Computed values

At the r2SCAN+D3(BJ)-ATM level, a neutral aluminum monovacancy (V_Al) in NaTl2AlF6 in Fm-3m (simulation box of 40 atoms) (remark: doubtful: the result may have an error that comes from the set-up or the analysis) shows a maximum atom-resolved spin moment of 0.235 μB.

At the HSE06 level, a neutral strontium monovacancy (V_Sr) in SrAl12 in I4/mmm (simulation box of 52 atoms) shows a DOS near EF (about ±0.4 eV) of 0.358 states/eV per atom.

According to HSE06, a beryllium-on-aluminum substitution (Be_Al) in MoAl12 in Im-3 (1 out of 48) (remark: doubtful) has a DOS near EF (about ±0.4 eV) of 0.272 states/eV per atom.

At the r²SCAN level, a neutral In vacancy (site 2 of 2) in KYIn2Cl6 in R3 (30-atom cell) shows a cell spin magnetic moment of 1 μB and a maximum atom-resolved spin moment of 0.400 μB.

At the LDA level, the MgZn2S3(010) surface in Imm2 (17.4 Å thick film) shows an ionization potential (IP) of 6.6 eV.

According to MS-PBEl, Cu4CdSn3Bi4 in P-43m (remark: doubtful) has a CuSnBi–CuCdBi mixing energy (F-43m endmembers as reference) of 9.389 meV/atom.

According to LDA, Ta2MoS5Se in Cm (remark: doubtful: it includes the strain energy of another functional's geometry) has a ΔEf of -1.1 eV atom⁻¹.

According to HSE06, a lead-on-tin substitution (Pb_Sn) (site 3 of 3) in PdSn4 in C2/m (1 out of 24) has an energy of substitution of 0.1 eV.

At the EAM (force field) level, CoPt2Cu4 in Immm shows a bulk modulus B0 of 169 GPa.

At the LDA level, Ca4Cd3Ag in Im-3m (remark: doubtful: it includes the strain energy of another functional's geometry) shows a CaAg–CaCd mixing energy (Pm-3m endmembers as reference) of 14.19 meV/atom.

At the PBEsol+SOC level, an iridium-on-strontium substitution (Ir_Sr) in strontium orthostannate in P42/ncm (1 out of 8) shows a cell spin magnetic moment of 0.963 μB, a maximum atom-resolved spin moment of 0.549 μB and a maximum magnitude of the site-projected orbital moment of 0.117 μB.

At the BEEF-vdW level, a (110) film of ScAuAgGa (about 9 Å thick) shows a vacuum work function of 4.2 eV.

According to HSE06, a (001) film of Fe4Al3 (~10 Å thick ({100} of the parent cubic lattice), outermost Al replaced by Si) has a calculated band gap Eg of 0.0 eV.

At the HSE06 level, a selenium-on-tellurium substitution (Se_Te) (6-fold site) in a sheet of gadolinium tritelluride (1 out of 24) shows a DOS near EF (about ±0.4 eV) of 0.183 states/eV per atom, a cell spin magnetic moment of 55.83 μB and a maximum atom-resolved spin moment of 7.091 μB.

According to TM, an indium-on-silicon substitution (In_Si) in MgNi2Si2 in I4/mmm (1 out of 10) has a DOS near EF (about ±0.4 eV) of 0.490 states/eV per atom.

According to r²SCAN, a neutral magnesium monovacancy (V_Mg) (site 1 of 4) in ordered Mg0.5Cd0.25Zn0.25O in Pm (simulation box of 32 atoms) has an average outward movement of the atoms coordinating the defect site of 0.228 angstrom and a maximum atomic displacement in the host lattice of 0.436 angstrom.

According to r2SCAN+rVV10, a gallium-on-indium substitution (Ga_In) (site 2 of 4) in Ni6CuIn5 in P-6m2 (1 out of 15) has a DOS near EF (about ±0.4 eV) of 0.511 states/eV per atom.

At the GGA-PBEsol level, the Mg2Hf2Ti(110) surface in I4/mmm (6.4 Å thick film) shows a DOS near EF (about ±0.2 eV) of 1.311 states/eV per atom.

According to r²SCAN, Ti substituting for Nb in Nb2Ge in I4/mcm (1 in 16) has a DOS near EF (about ±0.4 eV) of 0.676 states/eV per atom.

At the HSE06 level, Sb substituting for Se in CsCrSe2 in R-3m (1 in 14) (remark: doubtful: it includes the strain energy of another functional's geometry) shows an energy of substitution of 2.5 eV.

At the Stillinger-Weber (force field) level, Cd2Hg2ZnTe5 in I-4m2 shows a lowest optical phonon frequency at Γ (imaginary shown as negative) of 33.28 cm^-1.

At the r²SCAN level, the Co3PtPd(11-20) surface in R3m (6.6 Å thick film) shows a total magnetic moment per atom of 1.3 μB per atom.

At the GGA-PBEsol level, a neutral Au vacancy in AuCu3 in Pmmm (32-atom cell) shows a DOS near EF (about ±0.4 eV) of 0.302 states/eV per atom.

At the HSE06 level, a (001) film of BaAuGa2 (about 14 Å thick (on the ordered crystal's own axes), with In for the outermost Ga) shows a calculated band gap Eg of 0.0 eV.